Relaxed structures from a DFT study of Mo((CH3)3CN)2(N(CH3)2)2 adsorbed on Si-terminated tetragonal MoSi2(112) precovered with 1.8 (CH3)3CN per nm²

They can include metastable forms and reference structures, such as a clean host or a free molecule. Learned potentials proposed many of the starting structures, and made any amorphous part.

A slab (C24H57Mo33N7Si80), relaxed in rev-vdW-DF2 with the first 64 atoms held:
201
Lattice="12.8556 0 0 -0.0108 12.8556 0 0 0 32.5" pbc="T T F"
Si 0.033 0.033 6
Si 6.461 0.033 6
Si 3.244 3.247 6
Si 9.672 3.247 6
Si 0.028 6.461 6
Si 6.456 6.461 6
Si 3.239 9.675 6
Si 9.667 9.675 6
Si 4.03 0.817 6.672
Si 10.458 0.817 6.672
Si 0.814 4.031 6.672
Si 7.242 4.031 6.672
Si 4.025 7.245 6.672
Si 10.453 7.245 6.672
Si 0.808 10.459 6.672
Si 7.236 10.459 6.672
Mo 1.63 1.631 7.321
Mo 8.058 1.631 7.321
Mo 4.841 4.845 7.321
Mo 11.269 4.845 7.321
Mo 1.624 8.059 7.321
Mo 8.052 8.059 7.321
Mo 4.836 11.273 7.321
Mo 11.263 11.273 7.321
Si 5.657 2.445 7.968
Si 12.085 2.445 7.968
Si 2.44 5.659 7.968
Si 8.868 5.659 7.968
Si 5.652 8.873 7.968
Si 12.079 8.873 7.968
Si 2.435 12.087 7.968
Si 8.863 12.087 7.968
Si 0.015 0.015 8.641
Si 6.443 0.015 8.641
Si 3.226 3.229 8.641
Si 9.654 3.229 8.641
Si 0.01 6.443 8.641
Si 6.438 6.443 8.641
Si 3.221 9.657 8.641
Si 9.649 9.657 8.641
Mo 4.042 0.829 9.289
Mo 10.47 0.829 9.289
Mo 0.826 4.043 9.289
Mo 7.253 4.043 9.289
Mo 4.037 7.257 9.289
Mo 10.465 7.257 9.289
Mo 0.82 10.471 9.289
Mo 7.248 10.471 9.289
Si 1.642 1.643 9.937
Si 8.069 1.643 9.937
Si 4.853 4.857 9.937
Si 11.281 4.857 9.937
Si 1.636 8.071 9.937
Si 8.064 8.071 9.937
Si 4.847 11.285 9.937
Si 11.275 11.285 9.937
Si 5.639 2.427 10.609
Si 12.066 2.427 10.609
Si 2.422 5.641 10.609
Si 8.85 5.641 10.609
Si 5.633 8.855 10.609
Si 12.061 8.855 10.609
Si 2.417 12.069 10.609
Si 8.845 12.069 10.609
Mo 0.011 0.028 11.286
Mo 6.464 0.017 11.256
Mo 3.23 3.233 11.258
Mo 9.665 3.231 11.277
Mo 0.001 6.439 11.295
Mo 6.445 6.467 11.288
Mo 3.244 9.665 11.262
Mo 9.654 9.667 11.27
Si 4.03 0.831 11.837
Si 0.784 4.05 11.81
Si 4.03 7.251 11.834
Si 0.808 10.461 11.835
Si 10.453 0.814 11.882
Si 7.246 4.035 11.905
Si 10.457 7.228 11.871
Si 7.235 10.458 11.879
Si 11.242 4.79 12.613
Si 1.667 8.06 12.639
Si 1.666 1.629 12.709
Si 8.025 1.655 12.673
Si 4.835 4.843 12.739
Si 8.056 8.056 12.722
Si 11.241 11.235 12.704
Si 4.878 11.263 12.714
Mo 2.386 5.632 13.144
Mo 12.051 8.816 13.129
Mo 5.631 2.414 13.161
Mo 12.061 2.421 13.19
Mo 8.842 5.63 13.177
Mo 2.411 12.043 13.155
Mo 8.835 12.052 13.159
Mo 5.621 8.842 13.273
Si 9.689 9.622 13.836
Si 0.108 12.718 13.804
Si 6.545 0.016 13.858
Si 3.327 3.191 13.878
Si 9.657 3.282 13.887
Si 6.484 6.439 13.881
Si 3.288 9.668 13.856
Si 0.212 6.649 14.08
Si 1.004 3.835 14.196
Si 4.202 0.546 14.273
Si 10.22 0.929 14.348
Si 0.945 10.16 14.292
Si 4.099 7.017 14.353
Si 10.543 7.073 14.407
Si 7.379 10.205 14.534
Si 7.091 4.028 14.668
N 11.99 0.88 14.905
N 11.924 6.555 15.447
H 1.627 0.607 16.118
H 1.155 2.313 16.245
H 1.873 6.955 16.244
N 3.972 7.233 16.174
H 2.39 8.652 16.179
H 8.529 12.462 16.206
N 7.039 4.203 16.313
N 7.203 10.093 16.27
H 9.994 10.369 16.274
C 12.33 0.925 16.384
H 5.848 1.68 16.422
H 3.488 5.179 16.444
Mo 5.531 8.989 16.363
H 11.422 2.888 16.538
H 0.056 4.19 16.535
H 10.315 4.594 16.462
H 8.01 7.59 16.505
H 12.626 11.605 16.489
C 0.936 1.301 16.618
H 5.232 5.539 16.571
C 2.632 7.67 16.599
H 2.155 11.238 16.584
H 8.355 1.93 16.726
C 4.227 5.92 16.81
H 10.963 12.155 16.776
C 11.873 6.076 16.856
H 9.706 6.176 16.916
H 4.314 12.579 16.945
C 12.016 12.394 16.956
H 10.376 1.553 17.063
C 11.408 1.927 17.062
H 4.747 2.921 17.056
H 1.121 5.488 17.11
C 10.505 5.453 17.121
H 7.362 6.062 17.125
C 0.114 5.064 17.195
H 9.457 8.97 17.232
C 9.499 10.065 17.208
C 8.135 12.169 17.189
C 5.672 2.359 17.268
N 4.414 9.945 17.297
C 8.087 10.652 17.334
H 7.131 12.605 17.29
C 6.858 3.312 17.444
C 7.537 7.133 17.39
C 8.149 2.512 17.635
H 0.161 7.801 17.566
H 11.261 8.049 17.557
C 2.199 10.943 17.643
H 1.147 1.29 17.7
H 2.598 7.724 17.7
N 6.316 7.834 17.718
H 8.983 3.207 17.799
C 12.051 7.314 17.757
H 1.674 9.986 17.772
H 4.107 6.009 17.9
H 10.125 10.405 18.048
C 4.288 12.259 17.999
H 12.195 12.378 18.044
H 8.781 12.6 17.968
H 11.712 2.087 18.108
C 3.654 10.869 18.115
H 5.516 1.76 18.179
H 12.835 4.713 18.231
H 10.421 5.128 18.171
H 8.242 7.18 18.245
H 1.671 11.703 18.236
H 5.313 12.261 18.39
H 8.084 1.828 18.497
H 3.703 0.134 18.569
H 5.665 4.623 18.724
C 6.623 4.089 18.756
H 12.004 7.026 18.821
C 7.599 10.338 18.757
H 7.435 4.806 18.945
H 6.521 10.502 18.861
H 7.832 9.308 19.049
C 5.822 7.58 19.056
H 4.811 7.978 19.176
H 5.816 6.503 19.276
H 8.122 11.005 19.46
H 6.585 3.385 19.602
C 3.677 10.398 19.582
H 3.191 9.417 19.686
H 6.478 8.058 19.809
H 4.702 10.331 19.972
H 3.119 11.12 20.197

A slab (C24H57Mo33N7Si80, net moment 0.9 μB), relaxed in rev-vdW-DF2 with the first 64 atoms held:
201
Lattice="12.8556 0 0 -0.0108 12.8556 0 0 0 32.5" pbc="T T F"
Si 0.033 0.033 6
Si 6.461 0.033 6
Si 3.244 3.247 6
Si 9.672 3.247 6
Si 0.028 6.461 6
Si 6.456 6.461 6
Si 3.239 9.675 6
Si 9.667 9.675 6
Si 4.03 0.817 6.672
Si 10.458 0.817 6.672
Si 0.814 4.031 6.672
Si 7.242 4.031 6.672
Si 4.025 7.245 6.672
Si 10.453 7.245 6.672
Si 0.808 10.459 6.672
Si 7.236 10.459 6.672
Mo 1.63 1.631 7.321
Mo 8.058 1.631 7.321
Mo 4.841 4.845 7.321
Mo 11.269 4.845 7.321
Mo 1.624 8.059 7.321
Mo 8.052 8.059 7.321
Mo 4.836 11.273 7.321
Mo 11.263 11.273 7.321
Si 5.657 2.445 7.968
Si 12.085 2.445 7.968
Si 2.44 5.659 7.968
Si 8.868 5.659 7.968
Si 5.652 8.873 7.968
Si 12.079 8.873 7.968
Si 2.435 12.087 7.968
Si 8.863 12.087 7.968
Si 0.015 0.015 8.641
Si 6.443 0.015 8.641
Si 3.226 3.229 8.641
Si 9.654 3.229 8.641
Si 0.01 6.443 8.641
Si 6.438 6.443 8.641
Si 3.221 9.657 8.641
Si 9.649 9.657 8.641
Mo 4.042 0.829 9.289
Mo 10.47 0.829 9.289
Mo 0.826 4.043 9.289
Mo 7.253 4.043 9.289
Mo 4.037 7.257 9.289
Mo 10.465 7.257 9.289
Mo 0.82 10.471 9.289
Mo 7.248 10.471 9.289
Si 1.642 1.643 9.937
Si 8.069 1.643 9.937
Si 4.853 4.857 9.937
Si 11.281 4.857 9.937
Si 1.636 8.071 9.937
Si 8.064 8.071 9.937
Si 4.847 11.285 9.937
Si 11.275 11.285 9.937
Si 5.639 2.427 10.609
Si 12.066 2.427 10.609
Si 2.422 5.641 10.609
Si 8.85 5.641 10.609
Si 5.633 8.855 10.609
Si 12.061 8.855 10.609
Si 2.417 12.069 10.609
Si 8.845 12.069 10.609
Mo 0.032 0.034 11.283
Mo 6.447 0.027 11.3
Mo 3.225 3.214 11.255
Mo 9.662 3.237 11.333
Mo 6.434 6.433 11.327
Mo 0.019 6.453 11.28
Mo 3.23 9.671 11.319
Mo 9.654 9.663 11.262
Si 10.441 0.839 11.847
Si 0.821 4.017 11.82
Si 7.302 3.978 11.842
Si 3.984 7.304 11.826
Si 0.818 10.448 11.846
Si 4.027 0.837 11.878
Si 10.446 7.262 11.878
Si 7.268 10.452 11.892
Si 4.744 4.738 12.462
Si 8.046 8.054 12.501
Si 11.216 11.232 12.54
Si 4.855 11.24 12.644
Si 1.611 1.613 12.7
Si 11.252 4.869 12.686
Si 1.61 8.03 12.719
Si 8.024 1.643 12.752
Mo 2.469 5.629 13.144
Mo 12.053 2.418 13.192
Mo 5.631 2.466 13.2
Mo 8.862 5.709 13.229
Mo 5.705 8.873 13.233
Mo 12.016 8.85 13.157
Mo 8.846 12.041 13.153
Mo 2.405 12.062 13.194
Si 3.018 3.273 13.831
Si 0.049 0.035 13.879
Si 6.498 0.056 13.891
Si 9.549 3.4 13.94
Si 0.02 6.528 13.868
Si 3.378 9.508 13.88
Si 6.614 4.837 14.025
Si 4.781 6.63 14.012
Si 0.533 10.54 14.249
Si 4.185 0.61 14.337
Si 10.57 0.562 14.252
Si 0.649 4.216 14.25
Si 9.851 9.867 14.329
Si 10.348 7.355 14.509
Si 7.276 10.481 14.541
Si 7.304 7.346 14.756
N 10.556 2.246 14.947
N 4.094 2.34 14.941
N 2.227 10.479 14.89
H 9.147 12.163 16
H 4.839 4.662 16.12
H 11.585 4.35 16.172
H 4.454 10.452 16.221
H 12.129 8.882 16.269
C 10.75 2.367 16.45
C 4.133 2.637 16.424
H 3.082 4.552 16.365
N 10.573 7.463 16.372
C 2.338 10.495 16.392
N 7.622 10.761 16.409
H 7.602 0.027 16.479
H 6.301 2.54 16.519
H 4.895 6.83 16.491
N 7.556 7.676 16.483
H 3.042 8.441 16.51
H 1.284 8.595 16.485
H 3.813 12.073 16.517
H 12.301 0.839 16.626
H 1.99 2.282 16.563
H 12.777 3.105 16.598
H 6.98 5.031 16.646
H 9.539 5.645 16.629
H 12.668 7.194 16.552
Mo 9.045 9.071 16.61
H 1.311 12.398 16.575
H 8.966 3.599 16.67
C 4.052 4.137 16.676
C 8.289 12.044 16.669
H 8.666 1.857 16.801
C 11.755 3.46 16.787
C 11.893 7.949 16.794
H 0.238 10.993 16.811
C 3.696 11.013 16.78
H 10.658 0.203 16.917
H 5.495 0.99 16.862
C 2.2 9.047 16.877
C 5.43 2.081 17.012
C 1.253 11.384 16.996
H 2.975 0.883 17.052
C 11.315 1.073 17.052
C 2.912 1.978 17.083
C 9.374 2.657 17.06
C 10.237 6.286 17.18
H 5.97 9.769 17.247
H 11.148 5.726 17.411
C 5.28 7.233 17.44
C 6.563 10.667 17.412
H 5.924 11.562 17.376
H 5.023 8.297 17.476
C 7.06 5.492 17.642
C 6.792 7.01 17.595
H 4.183 4.337 17.75
H 8.621 12.07 17.716
H 11.68 3.726 17.854
H 11.892 8.129 17.878
H 3.865 10.89 17.861
H 8.054 5.274 18.045
H 2.187 9.001 17.978
H 11.447 1.224 18.137
H 2.836 2.287 18.138
H 5.476 2.283 18.093
H 9.783 6.597 18.132
N 9.758 9.671 18.128
H 1.393 11.448 18.087
H 9.439 2.729 18.158
H 6.324 5.004 18.299
H 4.738 6.729 18.256
H 7.022 10.62 18.412
H 11.511 11.617 18.62
H 12.378 10.086 18.878
C 7.197 7.571 18.964
H 8.273 7.456 19.133
H 6.947 8.634 19.065
C 11.616 10.757 19.295
C 10.274 10.024 19.439
H 9.156 11.901 19.648
H 6.662 7.016 19.751
H 11.136 8.038 19.803
C 9.274 10.942 20.171
C 10.483 8.765 20.306
H 8.29 10.459 20.253
H 11.971 11.116 20.275
H 9.526 8.276 20.532
H 9.641 11.153 21.188
H 10.957 9.045 21.26

A slab (C24H57Mo33N7Si80), relaxed in rev-vdW-DF2 with the first 64 atoms held:
201
Lattice="12.8556 0 0 -0.0108 12.8556 0 0 0 35" pbc="T T F"
Si 0.033 0.033 6
Si 6.461 0.033 6
Si 3.244 3.247 6
Si 9.672 3.247 6
Si 0.028 6.461 6
Si 6.456 6.461 6
Si 3.239 9.675 6
Si 9.667 9.675 6
Si 4.03 0.817 6.673
Si 10.458 0.817 6.673
Si 0.814 4.031 6.673
Si 7.242 4.031 6.673
Si 4.025 7.245 6.673
Si 10.453 7.245 6.673
Si 0.808 10.459 6.673
Si 7.236 10.459 6.673
Mo 1.63 1.631 7.321
Mo 8.058 1.631 7.321
Mo 4.841 4.845 7.321
Mo 11.269 4.845 7.321
Mo 1.624 8.059 7.321
Mo 8.052 8.059 7.321
Mo 4.836 11.273 7.321
Mo 11.263 11.273 7.321
Si 5.657 2.445 7.968
Si 12.085 2.445 7.968
Si 2.44 5.659 7.968
Si 8.868 5.659 7.968
Si 5.652 8.873 7.968
Si 12.079 8.873 7.968
Si 2.435 12.087 7.968
Si 8.863 12.087 7.968
Si 0.015 0.015 8.641
Si 6.443 0.015 8.641
Si 3.226 3.229 8.641
Si 9.654 3.229 8.641
Si 0.01 6.443 8.641
Si 6.438 6.443 8.641
Si 3.221 9.657 8.641
Si 9.649 9.657 8.641
Mo 4.042 0.829 9.289
Mo 10.47 0.829 9.289
Mo 0.826 4.043 9.289
Mo 7.253 4.043 9.289
Mo 4.037 7.257 9.289
Mo 10.465 7.257 9.289
Mo 0.82 10.471 9.289
Mo 7.248 10.471 9.289
Si 1.642 1.643 9.937
Si 8.069 1.643 9.937
Si 4.853 4.857 9.937
Si 11.281 4.857 9.937
Si 1.636 8.071 9.937
Si 8.064 8.071 9.937
Si 4.847 11.285 9.937
Si 11.275 11.285 9.937
Si 5.639 2.427 10.609
Si 12.066 2.427 10.609
Si 2.422 5.641 10.609
Si 8.85 5.641 10.609
Si 5.633 8.855 10.609
Si 12.061 8.855 10.609
Si 2.417 12.069 10.609
Si 8.845 12.069 10.609
Mo 0.022 0.029 11.25
Mo 6.458 0.019 11.296
Mo 3.232 3.241 11.285
Mo 9.662 3.233 11.283
Mo 0.014 6.439 11.294
Mo 6.443 6.445 11.285
Mo 3.227 9.663 11.267
Mo 9.653 9.659 11.282
Si 10.459 0.804 11.846
Si 4.026 0.808 11.867
Si 0.81 4.042 11.881
Si 7.236 4.036 11.878
Si 4.012 7.237 11.853
Si 10.456 7.233 11.87
Si 0.807 10.461 11.88
Si 7.235 10.472 11.881
Si 1.619 1.597 12.618
Si 8.051 8.024 12.63
Si 8.064 1.589 12.657
Si 4.801 4.846 12.704
Si 11.224 4.828 12.698
Si 1.62 8.067 12.713
Si 4.807 11.267 12.734
Si 11.262 11.282 12.695
Mo 5.626 2.42 13.161
Mo 12.06 2.403 13.173
Mo 2.405 5.628 13.2
Mo 8.84 5.626 13.186
Mo 5.631 8.848 13.162
Mo 12.048 8.855 13.164
Mo 8.854 12.047 13.21
Mo 2.371 12.057 13.157
Si 0.037 0.007 13.843
Si 6.274 6.503 13.844
Si 12.681 6.508 13.845
Si 6.249 0.078 13.881
Si 3.256 3.222 13.889
Si 9.678 3.21 13.882
Si 3.2 9.684 13.864
Si 9.675 9.67 13.883
Si 10.552 0.704 14.334
Si 3.886 0.811 14.379
Si 0.918 3.773 14.361
Si 7.359 3.775 14.354
Si 3.916 7.329 14.358
Si 10.335 7.317 14.39
Si 7.337 10.218 14.373
Si 0.714 10.475 14.433
N 0.871 5.52 14.931
N 7.313 5.516 14.938
N 7.328 11.961 14.946
H 8.571 1.223 16.198
H 2.084 7.654 16.236
H 8.489 7.646 16.262
H 0.317 7.873 16.332
H 6.807 1.451 16.364
C 0.969 5.787 16.428
C 7.393 5.769 16.435
H 6.715 7.844 16.363
C 7.445 12.223 16.441
H 3.081 5.264 16.507
H 9.51 5.263 16.531
H 9.567 11.711 16.54
H 5.226 5.85 16.648
C 7.667 0.857 16.71
H 11.661 5.896 16.673
C 1.162 7.276 16.706
C 7.571 7.258 16.732
H 5.269 12.304 16.683
H 5.906 4.213 16.845
H 1.992 3.906 16.892
H 8.425 3.893 16.891
H 12.325 4.248 16.855
H 8.474 10.341 16.883
H 5.968 10.682 16.926
C 2.141 4.993 17.007
C 8.566 4.98 17.019
C 8.618 11.427 17.018
C 6.076 5.281 17.056
C 12.51 5.314 17.065
C 6.134 11.758 17.095
H 7.789 1.024 17.792
H 1.242 7.439 17.792
H 7.65 7.408 17.82
H 2.237 5.207 18.083
H 8.649 5.184 18.098
H 6.094 5.424 18.147
H 8.695 11.623 18.098
H 12.548 5.454 18.156
H 6.168 11.94 18.18
H 7.201 0.328 20.402
H 0.599 0.663 20.504
H 5.736 11.044 20.595
H 2.37 0.638 20.736
H 5.758 1.338 20.717
H 4.324 12.108 20.853
C 6.584 0.787 21.191
C 1.417 0.971 21.172
H 1.429 2.069 21.231
C 5.144 11.575 21.357
H 7.207 1.505 21.746
H 0.385 11.331 21.856
H 4.708 10.833 22.041
H 7.817 11.318 22.048
H 2.162 11.321 22.056
C 6.023 12.562 22.139
C 1.217 11.68 22.487
C 1.229 0.361 22.572
H 11.907 0.542 22.551
C 7.187 11.807 22.807
H 3.276 4.623 23.138
N 5.263 0.35 23.176
C 12.757 0.85 23.18
H 5.687 4.206 23.244
H 12.751 1.947 23.26
N 2.307 0.787 23.432
H 7.811 12.501 23.388
H 6.798 11.035 23.487
H 1.106 11.243 23.49
H 2.16 3.522 24.004
C 3.145 4 24.047
Mo 3.922 1.04 24.097
N 4.194 3.001 24.146
H 12.618 0.428 24.186
H 6.294 2.827 24.206
C 5.516 3.6 24.157
H 3.163 4.685 24.918
H 5.642 4.273 25.028
H 5.987 12.495 25.809
N 3.975 0.211 25.891
H 1.933 0.574 26.263
C 5.139 12.475 26.503
C 2.818 0.168 26.767
H 4.944 11.422 26.791
H 2.586 11.982 27.078
H 5.441 0.162 27.424
H 2.991 0.757 27.689

A slab (C12H27Mo32N3Si80), relaxed in rev-vdW-DF2 with the first 64 atoms held:
154
Lattice="12.8556 0 0 -0.0108 12.8556 0 0 0 32.5" pbc="T T F"
Si 0.033 0.033 6
Si 6.461 0.033 6
Si 3.244 3.247 6
Si 9.672 3.247 6
Si 0.028 6.461 6
Si 6.456 6.461 6
Si 3.239 9.675 6
Si 9.667 9.675 6
Si 4.03 0.817 6.672
Si 10.458 0.817 6.672
Si 0.814 4.031 6.672
Si 7.242 4.031 6.672
Si 4.025 7.245 6.672
Si 10.453 7.245 6.672
Si 0.808 10.459 6.672
Si 7.236 10.459 6.672
Mo 1.63 1.631 7.321
Mo 8.058 1.631 7.321
Mo 4.841 4.845 7.321
Mo 11.269 4.845 7.321
Mo 1.624 8.059 7.321
Mo 8.052 8.059 7.321
Mo 4.836 11.273 7.321
Mo 11.263 11.273 7.321
Si 5.657 2.445 7.968
Si 12.085 2.445 7.968
Si 2.44 5.659 7.968
Si 8.868 5.659 7.968
Si 5.652 8.873 7.968
Si 12.079 8.873 7.968
Si 2.435 12.087 7.968
Si 8.863 12.087 7.968
Si 0.015 0.015 8.641
Si 6.443 0.015 8.641
Si 3.226 3.229 8.641
Si 9.654 3.229 8.641
Si 0.01 6.443 8.641
Si 6.438 6.443 8.641
Si 3.221 9.657 8.641
Si 9.649 9.657 8.641
Mo 4.042 0.829 9.289
Mo 10.47 0.829 9.289
Mo 0.826 4.043 9.289
Mo 7.253 4.043 9.289
Mo 4.037 7.257 9.289
Mo 10.465 7.257 9.289
Mo 0.82 10.471 9.289
Mo 7.248 10.471 9.289
Si 1.642 1.643 9.937
Si 8.069 1.643 9.937
Si 4.853 4.857 9.937
Si 11.281 4.857 9.937
Si 1.636 8.071 9.937
Si 8.064 8.071 9.937
Si 4.847 11.285 9.937
Si 11.275 11.285 9.937
Si 5.639 2.427 10.609
Si 12.066 2.427 10.609
Si 2.422 5.641 10.609
Si 8.85 5.641 10.609
Si 5.633 8.855 10.609
Si 12.061 8.855 10.609
Si 2.417 12.069 10.609
Si 8.845 12.069 10.609
Mo 0.025 0.027 11.299
Mo 6.441 0.024 11.293
Mo 3.23 3.22 11.282
Mo 9.658 3.226 11.293
Mo 0.018 6.446 11.266
Mo 6.443 6.443 11.259
Mo 3.224 9.669 11.298
Mo 9.661 9.673 11.253
Si 4.01 0.83 11.876
Si 10.449 0.838 11.883
Si 0.81 4.018 11.867
Si 7.237 4.03 11.869
Si 4.034 7.237 11.878
Si 10.456 7.235 11.873
Si 0.82 10.45 11.871
Si 7.237 10.453 11.865
Si 11.229 11.245 12.579
Si 1.602 1.618 12.705
Si 8.008 1.626 12.699
Si 4.838 4.841 12.669
Si 11.274 4.851 12.717
Si 1.601 8.02 12.698
Si 8.067 8.067 12.703
Si 4.836 11.243 12.674
Mo 2.423 5.621 13.141
Mo 5.624 2.43 13.183
Mo 12.054 2.414 13.199
Mo 8.84 5.64 13.155
Mo 5.635 8.832 13.164
Mo 12.026 8.842 13.164
Mo 8.828 12.047 13.176
Mo 2.395 12.064 13.213
Si 3.051 3.305 13.845
Si 9.478 3.303 13.843
Si 6.448 6.457 13.845
Si 3.296 9.444 13.845
Si 0.032 0.029 13.906
Si 6.474 0.012 13.899
Si 12.84 6.481 13.864
Si 9.659 9.685 13.854
Si 4.165 0.622 14.346
Si 0.563 10.522 14.321
Si 10.545 0.575 14.356
Si 7.141 4.104 14.395
Si 0.68 4.163 14.391
Si 4.086 7.07 14.429
Si 10.281 7.314 14.405
Si 7.238 10.362 14.372
N 10.517 2.319 14.934
N 4.115 2.357 14.948
N 2.287 10.466 14.932
H 11.706 4.464 16.24
H 5.285 4.57 16.161
H 3.515 4.726 16.327
H 9.937 4.661 16.348
C 10.615 2.583 16.432
C 4.243 2.668 16.433
H 4.627 10.072 16.37
C 2.482 10.477 16.44
H 4.206 11.801 16.383
H 12.734 2.082 16.507
H 6.369 2.209 16.487
H 2.818 8.316 16.598
H 1.627 12.482 16.562
H 2.077 2.691 16.684
H 8.455 2.671 16.677
C 10.792 4.074 16.715
C 4.398 4.168 16.675
H 1.103 8.798 16.69
C 3.929 10.815 16.787
H 11.655 0.712 16.889
H 5.33 0.827 16.917
H 9.132 1.029 16.866
H 2.835 1.105 17.002
C 11.797 1.8 17.007
C 5.445 1.92 17.008
C 2.127 9.083 16.981
H 0.476 11.18 16.95
C 9.307 2.097 17.072
C 2.957 2.189 17.117
C 1.526 11.505 17.053
H 10.877 4.232 17.801
H 4.516 4.352 17.754
H 4.059 10.837 17.88
H 11.891 2.012 18.083
H 5.552 2.159 18.077
H 2.191 9.084 18.08
H 1.737 11.62 18.127
H 9.343 2.243 18.162
H 2.992 2.421 18.193
